Simulation summary

PBEsol gives Co2HfSi2 in I4/mmm (-0.75% biaxial strain in the (100) plane) a lowest optical phonon frequency at Γ (imaginary shown as negative) of 144.5 cm-1.
PBEsol predicts that trigonal As2 O3 in #159 (at 5 gigapascals) has a lowest optical phonon frequency at Γ (imaginary shown as negative) of 79.39 cm-1, a relative permittivity ε_r (electronic contribution, averaged over directions) of 5.773, a static refractive index n(0) averaged over directions of 2.403 and a double refraction (n_e − n_o) of 0.223. When As2 O3 (claudetite, P21/c) at ambient pressure is measured, the size of the birefringence is 0.14 (greatest minus least index). When As2 O3 (cubic (arsenolite), Fd-3m) at ambient pressure is measured, the refractive index is 1.755 (single crystal, at 589 nm).
PBEsol predicts that tetragonal Cs2 Se4 Tl1 V1 in #121 (ε = -2.25% along [110], all other strain components zero) has a lowest optical phonon frequency at Γ (imaginary shown as negative) of 33.24 cm-1.
HISS gives HfNi3 in Pm-3m a lowest optical phonon frequency at Γ (imaginary shown as negative) of 143.5 cm-1.
PET-MAD-S 1.6 (machine-learned potential) predicts that orthorhombic Ba1 La2 Pt8 Sr1 in #71 (in the BaSrLa2Au8 lattice) has a lowest optical phonon frequency at Γ (imaginary shown as negative) of 29.64 cm-1.
EAM (force field) gives tetragonal Ag1 Cu1 Ti4 in #123 a lowest optical phonon frequency at Γ (imaginary shown as negative) of 82.09 cm-1.
HSE06 gives hexagonal Ag1 Ca1 P1 in #194 a lowest optical phonon frequency at Γ (imaginary shown as negative) of 49.31 cm-1.
HSE06 gives monoclinic Hf1 Pt1 S8 Sn2 in #12 (-3% (100) biaxial strain) a lowest optical phonon frequency at Γ (imaginary shown as negative) of -38.11 cm-1.
GFN1-xTB (tight binding) gives trigonal Al3 Bi1 In1 P3 in #156 (at 1.5 gigapascals) a lowest optical phonon frequency at Γ (imaginary shown as negative) of 18.64 cm-1.
r2SCAN+D4 gives orthorhombic Br4 Cd1 Na2 in #65 a lowest optical phonon frequency at Γ (imaginary shown as negative) of 52.56 cm-1, a relative permittivity ε_r (electronic contribution, averaged over directions) of 3.037 and a static refractive index n(0) averaged over directions of 1.743.
HSE06 predicts that tetragonal Mn1 Sn1 Tl1 in #107 (remark: doubtful: it relaxed to a cell whose proportions differ from the given one's by over 8%) has a lowest optical phonon frequency at Γ (imaginary shown as negative) of 33.22 cm-1.
r2SCAN gives hexagonal Au2 Ni1 Sn2 in #187 a lowest optical phonon frequency at Γ (imaginary shown as negative) of 24.80 cm-1.
r2SCAN gives rhombohedral ordered Sn0.4Ge0.6 in #166 a lowest optical phonon frequency at Γ (imaginary shown as negative) of 32.04 cm-1, an average κ_L at 300 K of 12.85 W/m·K, a κ_ph(300 K) perpendicular to the c axis of 15.31 W/m·K and a κ_l,avg (300 K, no isotope scattering) of 13.77 W/m·K.
r2SCAN gives tetragonal MoB (-0.8% (100) biaxial strain) a lowest optical phonon frequency at Γ (imaginary shown as negative) of 167.0 cm-1.
PBEsol predicts that tetragonal Al5 N6 Sc1 in #115 (-1.6% (110) biaxial strain) has a lowest optical phonon frequency at Γ (imaginary shown as negative) of 119.4 cm-1, an average κ_L at 300 K of 105.0 W/m·K, a κ_ph(300 K) perpendicular to the c axis of 134.8 W/m·K, a c-axis κ_lat at 300 K of 45.32 W/m·K and a κ_l,avg (300 K, no isotope scattering) of 105.1 W/m·K.
r2SCAN predicts that orthorhombic In1 O4 Ta1 in #65 ([010]–[100] shear strain: +1.5%) has a lowest optical phonon frequency at Γ (imaginary shown as negative) of 10.41 cm-1, a relative permittivity ε_r (electronic contribution, averaged over directions) of 4.580 and a static refractive index n(0) averaged over directions of 2.140.
r2SCAN gives Li2KI3 in P-4m2 (at 4 GPa) a lowest optical phonon frequency at Γ (imaginary shown as negative) of 30.15 cm-1, a relative permittivity ε_r (electronic contribution, averaged over directions) of 3.379, a static refractive index n(0) averaged over directions of 1.838 and a double refraction (n_e − n_o) of 0.015.
PET-OMat-S (machine-learned potential) predicts that tetragonal Br5 In2 K3 in #139 has a lowest optical phonon frequency at Γ (imaginary shown as negative) of 17.40 cm-1.
r2SCAN+D3(BJ)-ATM predicts that tetragonal Na3 Se4 Ta1 in #121 has a lowest optical phonon frequency at Γ (imaginary shown as negative) of 30.62 cm-1, a relative permittivity ε_r (electronic contribution, averaged over directions) of 3.641, a static refractive index n(0) averaged over directions of 1.908 and a double refraction (n_e − n_o) of -0.014.
HSE06 gives Mg3RhGa2 in Immm (-1% uniaxial strain along [100]) (remark: doubtful: it relaxed to a cell whose proportions differ from the given one's by over 8%) a lowest optical phonon frequency at Γ (imaginary shown as negative) of 74.38 cm-1.
PET-OMat-S (machine-learned potential) gives tetragonal Ru1 Si1 Y1 in #129 a lowest optical phonon frequency at Γ (imaginary shown as negative) of 119.0 cm-1.
PET-OMat-S (machine-learned potential) predicts that monoclinic Cu4 Pb1 Se6 Sn1 in #8 has a lowest optical phonon frequency at Γ (imaginary shown as negative) of 35.99 cm-1.
PBEsol gives tetragonal Ir3 Ru1 Sc4 in #139 a lowest optical phonon frequency at Γ (imaginary shown as negative) of 122.2 cm-1, a phonon-limited basal-plane resistivity at 300 K of 3.164 μΩ cm, a c-axis electron-phonon resistivity at 300 K of 3.037 μΩ cm, a λ_ep of 0.080 and an electronic MFP λ_e (T = 300 K) of 48.86 nm.
GFN1-xTB (tight binding) predicts that In3Al2P3As2 in Imm2 (+2% biaxial strain in the (001) plane, other dimensions held) has a lowest optical phonon frequency at Γ (imaginary shown as negative) of 34.18 cm-1.